## CsO3TeTl (No. 14)
r2SCAN+rVV10 results
pressure derivative of the average refractive index (dn/dP): 57.09 10⁻³ per GPa
maximum acousto-optic figure of merit M2 for longitudinal waves: 162.45 10⁻¹⁵ s³/kg
Brillouin figure (n⁷p²/ρv)_max: 1024.8 10⁻⁹ m² s/kg

## MgNa6O4 (No. 186)
r2SCAN results
pressure derivative of the average refractive index (dn/dP): -4.31 10⁻³ per GPa
largest stress-optical coefficient: 2.73 per TPa
maximum acousto-optic figure of merit M2 for longitudinal waves: 1.07 10⁻¹⁵ s³/kg
Brillouin figure (n⁷p²/ρv)_max: 30.3 10⁻⁹ m² s/kg

## Cs3BAs2 (C2/c)
r2SCAN+rVV10 results
pressure derivative of the average refractive index (dn/dP): 45.19 10⁻³ per GPa
largest stress-optical coefficient: 36.54 per TPa
maximum acousto-optic figure of merit M2 for longitudinal waves: 91.05 10⁻¹⁵ s³/kg
Brillouin figure (n⁷p²/ρv)_max: 1027 10⁻⁹ m² s/kg

## Ca2AsCl (R-3m)
r2SCAN+rVV10 results
pressure derivative of the average refractive index (dn/dP): 23.82 10⁻³ per GPa
largest stress-optical coefficient: 12.7 per TPa
maximum acousto-optic figure of merit M2 for longitudinal waves: 29.88 10⁻¹⁵ s³/kg

## LaAcF6 (P-6m2)
r2SCAN results
pressure derivative of the average refractive index (dn/dP): 2.23 10⁻³ per GPa
largest stress-optical coefficient: 6.21 per TPa
maximum acousto-optic figure of merit M2 for longitudinal waves: 1.09 10⁻¹⁵ s³/kg
Brillouin figure (n⁷p²/ρv)_max: 16.5 10⁻⁹ m² s/kg

## CsCuNa2O2 (No. 139)
r2SCAN+rVV10 results
pressure derivative of the average refractive index (dn/dP): 10.15 10⁻³ per GPa
maximum acousto-optic figure of merit M2 for longitudinal waves: 13.71 10⁻¹⁵ s³/kg
Brillouin figure (n⁷p²/ρv)_max: 266.6 10⁻⁹ m² s/kg

## BaBr6RbSc (No. 4)
r2SCAN+rVV10 results
pressure derivative of the average refractive index (dn/dP): 63.22 10⁻³ per GPa
maximum acousto-optic figure of merit M2 for longitudinal waves: 120.5 10⁻¹⁵ s³/kg
Brillouin figure (n⁷p²/ρv)_max: 724.2 10⁻⁹ m² s/kg

## O2Zr (No. 11)
r2SCAN+rVV10 results
pressure derivative of the average refractive index (dn/dP): 1.59 10⁻³ per GPa
largest stress-optical coefficient: 14.5 per TPa
maximum acousto-optic figure of merit M2 for longitudinal waves: 1.04 10⁻¹⁵ s³/kg
Brillouin figure (n⁷p²/ρv)_max: 75.4 10⁻⁹ m² s/kg

## AlCs2LiP2 (No. 72)
r2SCAN+rVV10 results
pressure derivative of the average refractive index (dn/dP): 26.47 10⁻³ per GPa
largest stress-optical coefficient: 20.65 per TPa
maximum acousto-optic figure of merit M2 for longitudinal waves: 50.7 10⁻¹⁵ s³/kg
Brillouin figure (n⁷p²/ρv)_max: 701.8 10⁻⁹ m² s/kg

## P2Se6Sr2 (No. 14)
r2SCAN+rVV10 results
pressure derivative of the average refractive index (dn/dP): 43.33 10⁻³ per GPa
largest stress-optical coefficient: 27.6 per TPa
maximum acousto-optic figure of merit M2 for longitudinal waves: 82.5 10⁻¹⁵ s³/kg
Brillouin figure (n⁷p²/ρv)_max: 2079 10⁻⁹ m² s/kg

## O5Rb4Sb2 (No. 11)
r2SCAN+rVV10 results
pressure derivative of the average refractive index (dn/dP): 20.56 10⁻³ per GPa
largest stress-optical coefficient: 18.27 per TPa
maximum acousto-optic figure of merit M2 for longitudinal waves: 29.9 10⁻¹⁵ s³/kg
Brillouin figure (n⁷p²/ρv)_max: 274 10⁻⁹ m² s/kg

## SnMoO4 (P213)
r2SCAN+rVV10 results
pressure derivative of the average refractive index (dn/dP): 41.99 10⁻³ per GPa
largest stress-optical coefficient: 25.44 per TPa
maximum acousto-optic figure of merit M2 for longitudinal waves: 66.6 10⁻¹⁵ s³/kg
Brillouin figure (n⁷p²/ρv)_max: 1169.8 10⁻⁹ m² s/kg